Simulation summary

## baddeleyite-type HfO₂, pair made of a Sn dopant on a Hf site and a W dopant on a Hf site, charge +1, spin 1/2, about C1 symmetry, nucleus: O with 1 W at 2.01 Å and 2 Hf at 2.17 to 2.24 Å, 2.01 Å from the atom with the most spin
r²SCAN on HSE06 geometries results
¹⁷O nuclear quadrupole coupling e²Qq/h: -2.94 MHz
spin density integrated over the atom's Voronoi cell: 0.043 electrons